DFT results

Crystal	Functional	Equivalent oxide thickness [nm]
F (CN = 3) in HfO2 (t = 2 nm) on a SiO2 IL (t_IL = 1.43 nm, dipole = −0.2 V)	DFT-PBEsol	1.88